Calculated properties

Compound & Space group & System & Functional & Remark & Configurational energy (P63mc ordering taken as zero) [meV per atom] \\
\hline
TaSiC$_2$ & P3m1 & P3m1 chemical order, 12% hetero-pairs & PBE & doubtful: it includes the strain energy of another functional's geometry & -136.0 \\
TaSSe & P$\bar{3}$m1 & P$\bar{3}$m1 chemical order, 25% hetero-pairs & RPBE & doubtful: it includes the strain energy of another functional's geometry & -1.498 \\
InNbC$_2$ & P3m1 & P3m1 chemical order, 38% hetero-pairs & PBE & doubtful: it includes the strain energy of another functional's geometry & 46.99 \\
SnSiC$_2$ & P3m1 & P3m1 chemical order, 38% hetero-pairs & r2SCAN & doubtful: it includes the strain energy of another functional's geometry & 9.103 \\
ZrSiC$_2$ & P3m1 & P3m1 chemical order, 12% hetero-pairs & PBE & doubtful: it includes the strain energy of another functional's geometry & -92.98 \\
MgZn$_2$O$_3$ & P3m1 & P3m1 chemical order, 17% hetero-pairs & SevenNet-l3i5 (machine-learned potential) & - & 2.500 \\
HfTiSbP & P-3m1 & P3m1 order with 10% unlike pairs & SevenNet-l3i5 (machine-learned potential) & - & 1.226 \\
TiSiC$_2$ & P3m1 & P3m1 chemical order, 12% hetero-pairs & PBEsol & - & -56.63 \\